DFT results

Calculations on amorphous Ge39Si15Se46 with DFT-HSE06 (remark: a learned potential made the glass) yield a computed band gap (tail states excluded) of 1.851 eV.
Calculations on amorphous As32Ge22Se38.2Te7.8 with DFT-HSE06 (remark: a learned potential made the glass) yield a computed band gap (tail states excluded) of 1.855 eV.
With DFT-HSE06, we obtain for a-Ge10As13Te23.9Se53.1 (at.%) (remark: a learned potential made the glass) a computed band gap (tail states excluded) of 1.918 eV.
With DFT-HSE06, we obtain for a-Ge22Si10S68 (at.%) (remark: a learned potential made the glass) a computed band gap (tail states excluded) of 3.153 eV.
Calculations on a-Ge36Sb12Te25Se27 (at.%) with r²SCAN+D3 (remark: a learned potential made the glass) yield a computed band gap (tail states excluded) of 1.157 eV.
With DFT-HSE06, we obtain for a-As40Sb20Te28Se12 (at.%) (remark: a learned potential made the glass) a computed band gap (tail states excluded) of 1.439 eV.
Calculations on a-Ge34Se66 (at.%) with DFT-HSE06 (remark: a learned potential made the glass) yield a computed band gap (tail states excluded) of 2.329 eV.
With DFT-HSE06, we obtain for a-Ge27Sb13Se31.8S28.2 (at.%) (remark: a learned potential made the glass) a computed band gap (tail states excluded) of 2.238 eV.
Calculations on amorphous Ge24Sb23Te53 with DFT-HSE06 (remark: a learned potential made the glass) yield a computed band gap (tail states excluded) of 1.171 eV.
Calculations on a-Ga6Ge29Te65 (at.%) with DFT-HSE06 (remark: a learned potential made the glass) yield a computed band gap (tail states excluded) of 1.218 eV.
With r²SCAN+D3, we obtain for a-Si12As22Te52.8Se13.2 (at.%) (remark: a learned potential made the glass) a computed band gap (tail states excluded) of 1.228 eV.
With DFT-HSE06, we obtain for a-Ga15Te73.1S11.9 (at.%) (remark: a learned potential made the glass) a computed band gap (tail states excluded) of 1.286 eV.
Calculations on a-As54Te12Se34 (at.%) with DFT-HSE06 (remark: a learned potential made the glass) yield a computed band gap (tail states excluded) of 1.861 eV.
With DFT-HSE06, we obtain for a-Ga8Ge15Te77 (at.%) (remark: a learned potential made the glass) a computed band gap (tail states excluded) of 1.198 eV.
Calculations on a-Ge20Si9S71 (at.%) with DFT-HSE06 (remark: a learned potential made the glass) yield a computed band gap (tail states excluded) of 3.187 eV.
With DFT-HSE06, we obtain for a-Ge30Si9Sb19Se42 (at.%) (remark: a learned potential made the glass) a computed band gap (tail states excluded) of 1.590 eV.
With DFT-HSE06, we obtain for amorphous Sb22Si13Ge12Se32.9S20.1 (remark: a learned potential made the glass) a computed band gap (tail states excluded) of 2.114 eV.
With DFT-HSE06, we obtain for a-Ge25Si8Te40.9Se26.1 (at.%) (remark: a learned potential made the glass) a computed band gap (tail states excluded) of 1.500 eV.
Calculations on a-Ge28Te72 (at.%) with r²SCAN+D3 (remark: a learned potential made the glass) yield a computed band gap (tail states excluded) of 0.937 eV.
Calculations on a-Ge21Si15Se64 (at.%) with r²SCAN+D3 (remark: a learned potential made the glass) yield a computed band gap (tail states excluded) of 1.845 eV.
Calculations on a-Ge21Si13Sb24Te42 (at.%) with DFT-HSE06 (remark: a learned potential made the glass) yield a computed band gap (tail states excluded) of 1.369 eV.
With DFT-HSE06, we obtain for a-Ge10As20Se57.4S12.6 (at.%) (remark: a learned potential made the glass) a computed band gap (tail states excluded) of 2.324 eV.
Calculations on a-Si13As31Sb15Te41 (at.%) with DFT-HSE06 (remark: a learned potential made the glass) yield a computed band gap (tail states excluded) of 1.434 eV.
Calculations on amorphous Sb25As14Ge12S29.9Te19.1 with DFT-HSE06 (remark: a learned potential made the glass) yield a computed band gap (tail states excluded) of 1.702 eV.